First-principles data

Cs2TeO2F4 (space group C2/m), neutral Cs vacancy, 36-atom cell; DFT (r2SCAN); calculated widest gap near the Fermi level 3.925 eV; calculated gap between filled and empty levels 0.000 eV
tetragonal PtS, scandium dopant on a platinum site (Sc$_\text{Pt}$), 1 in every 16 substituted; hybrid DFT (HSE06); calculated widest gap near the Fermi level 1.381 eV; calculated gap between filled and empty levels 0.000 eV; vs experimental value: undoped PtS (P42/mmc): optical gap = 0.8 eV (298 K)
Ca2TeF2 (space group I4/mmm), Ag substituting for Ca, 1 in 10; hybrid DFT (HSE06); calculated widest gap near the Fermi level 1.665 eV; calculated gap between filled and empty levels 0.000 eV
SnGeSe$_{2}$, two-dimensional crystal; DFT (r2SCAN); calculated widest gap near the Fermi level 1.003 eV; calculated gap between filled and empty levels 1.003 eV
BSe, two-dimensional crystal; HISS; calculated widest gap near the Fermi level 4.339 eV; calculated gap between filled and empty levels 4.339 eV
Sc$_{2}$InN$_{3}$ (space group P2/m, No. 10), gallium dopant on an indium site (Ga$_\text{In}$), 1 in every 4 substituted; hybrid DFT (HSE06); calculated widest gap near the Fermi level 1.910 eV; calculated gap between filled and empty levels 1.910 eV
ordered inverse spinel Zn$_{2}$TiO$_{4}$; DFT-PBEsol; calculated widest gap near the Fermi level 2.307 eV; calculated gap between filled and empty levels 2.307 eV; vs experimental value: Zn2TiO4 (cubic inverse spinel, Fd-3m): optical gap = 3.56 eV (direct Tauc plot, phase assigned within multiphase powder, diffuse reflectance Tauc plot)
gahnite (ZnAl$_{2}$O$_{4}$), zirconium dopant on a zinc site (Zr$_\text{Zn}$), 1 in every 8 substituted; hybrid DFT (HSE06) (remark: doubtful: the moment doesn't fit the electron count, so bands are partly filled on this k-mesh); calculated widest gap near the Fermi level 5.715 eV; calculated gap between filled and empty levels 0.000 eV; net spin moment of the cell 1.75 μB; largest spin moment on one atom 1.242 μB